Task: estimate the DFT (r2SCAN) result for CrZrAs2 (P-3m1, trigonal).
Answer: density of states N(E) averaged over approximately E_F ± 0.4 eV 0.430 states/eV per atom, maximum zone-centre phonon frequency ω_max of the modelled cell 264.2 cm^-1 and largest on-site spin moment 3.142 Bohr magnetons

Q: What does DFT (PBEsol) give for Ag2CuAl (P2/m, monoclinic)?
A: The length of lattice vector a is 4.652 angstrom, the lattice parameter b is 2.873 angstrom, the unit-cell parameter c is 4.720 angstrom, the density is 8.481 g/cc, the average nearest-neighbor distance is 2.734 angstrom and the cell angle beta (conventional cell) is 108.1 °.

Task: estimate the TM result for MgScRh4 (F-43m, cubic).
Answer: formation enthalpy -0.42 eV atom⁻¹

Task: estimate the DFT (PBEsol) result for Al2WO6 (P-31m, trigonal) ((0001) biaxial strain, ε = -2.4%) (remark: without LO-TO splitting).
Answer: maximum zone-center phonon frequency (no LO-TO splitting) 890 cm^-1

Task: estimate the MACE-MPA-0+D3(BJ) (machine-learned potential) result for ZnGa2SeSTe2 (P1) (-3% biaxial strain in the (100) plane, other dimensions held).
Answer: strain energy per atom 16.11 meV/atom and avg. in-plane stress (+ = tension) -3.484 GPa

Task: estimate the hybrid DFT (HSE06) result for Tb2B (R-3m, rhombohedral).
Answer: total magnetic moment per atom 4.66 μB/atom

Task: estimate the SCAN result for AgCu (P63/mmc, hexagonal).
Answer: cell volume per atom 16.2 Å³/atom

Task: estimate the optPBE-vdW result for W6RuCo (Pm-3, cubic).
Answer: density of states N(E) averaged over approximately E_F ± 0.2 eV 1.208 states/eV per atom